Computed values

Formula; Symmetry; System; measured; Functional; Remark; Result
1T-NbS2; P-3m1; -; NbS2 (phase not stated): density = 4.4 g/cm³; rev-vdW-DF2; -; "ρ 4.57 g/cm³; E_compound − E_competing phases 35 meV per atom; density of states at the Fermi energy 0.59 per eV per atom"
B₆C₆Na₅; P3̄1m, no. 162; -; -; r2SCAN meta-GGA; -; "ρ 2.48 g/cm³; E_compound − E_competing phases 62 meV per atom; cohesive energy Ec 5.28 eV per atom; density of states at the Fermi energy 0.18 per eV per atom"
Te2Se; C2; (110) surface; -; r2SCAN meta-GGA; -; E_surf 0.11 J/m^2
ErF₇RbSb; Cmcm, no. 63; gap: G0W0; -; the Bethe-Salpeter equation (on r²SCAN's bands, from G0W0's gap); 4f levels left out; computed energy of the lowest optically active exciton (with Eg from G0W0) 6.22 eV
ordered Ba₃V₂Se₀.₅S₇.₅; Cc, no. 9; -; -; HSE06 hybrid DFT; -; computed smallest direct gap 2.46 eV
Al₂Li₂O₉Ta₂; P3̄c1, no. 165; -; -; r2SCAN meta-GGA; -; atomic volume 9.7 A^3/atom
HfIr; P2₁/m, no. 11; spin polarisation off; HfIr (phase not stated): formation enthalpy = -196.1 kJ/mol (crystal structure not reported); r2SCAN meta-GGA; -; formation energy -1.00 eV per atom
chalcopyrite MgSiAs2; I-42d; -; -; r2SCAN meta-GGA; -; formation energy -0.42 eV per atom
LiNi₃O₄; Pm3̄m, no. 221; -; -; r2SCAN meta-GGA; -; "ρ 6.06 g/cm³; E_compound − E_competing phases 75 meV per atom; cohesive energy Ec 4.65 eV per atom; density of states at the Fermi energy 0.28 per eV per atom"
ordered In₀.₂Al₀.₈N; I4̄m2, no. 119; -; -; r2SCAN meta-GGA; -; magnetic moment per atom 0.00 μB/atom
C₂Si; R3̄m, no. 166; temperature: 900, bands: hse06, carriers: holes, doping: 19; -; perturbation theory (r²SCAN); -; electronic dielectric constant supplied to AMSET 7.3
AsNa; P4/mmm, no. 123; -; -; r²SCAN, for the best-conducting or the mean polarisation; -; Epl of the lowest plasmon mode (best-conducting or average polarization) 4.54 eV
B₆Sc₂Ta; P6/mmm, no. 191; -; -; r2SCAN meta-GGA; -; computed band gap Eg 0.00 eV
ZrNbO3N; P21/c; -; -; HSE06 hybrid DFT; -; "computed smallest direct gap 2.94 eV; computed band gap with SOC 2.78 eV; ρ 6.38 g/cm³; E_compound − E_competing phases 39 meV per atom"
half-Heusler ZrPdGe; F-43m; -; -; r2SCAN meta-GGA; -; "rigidity modulus 59 GPa; modulus of elasticity in tension 156 GPa"
Ga₂N₂OZn; P3m1, no. 156; -; -; HSE06 hybrid DFT; -; atomic volume 11.6 A^3/atom
CaAs2O6; P63/mcm; (10-13) surface; -; r2SCAN meta-GGA; -; E_surf 0.92 J/m^2
Cd2SeS; I-42d; -; -; r2SCAN meta-GGA; -; formation energy -0.78 eV per atom
KO₃Ru; Pm3̄m, no. 221; -; -; r2SCAN meta-GGA; -; "rigidity modulus 115 GPa; modulus of elasticity in tension 288 GPa"
Ba₄Nb₄O₂₄Pb₂SnTi₄; P4̄2m, no. 111; (001) surface plane; -; r2SCAN meta-GGA; -; E_surf 0.88 J/m^2
Cl₆MgN₂Zr₃; P3m1, no. 156; -; -; vdW-DF-cx; -; formation energy -1.98 eV per atom
Ge₃P₄; P4̄3m, no. 215; -; -; r2SCAN meta-GGA; -; formation energy 0.02 eV per atom
ordered LaGa₀.₅Al₀.₅O₃; R3̄, no. 148; -; -; HSE06 hybrid DFT; -; "computed smallest direct gap 5.96 eV; computed band gap with SOC 5.89 eV; ρ 6.92 g/cm³; E_compound − E_competing phases 12 meV per atom"
STe₄; P3₂21, no. 154; temperature: 300, bands: hse06, carriers: holes, doping: 19; -; strained cells' levels (r²SCAN, without spin-orbit coupling); -; hole deformation potential 2.4 eV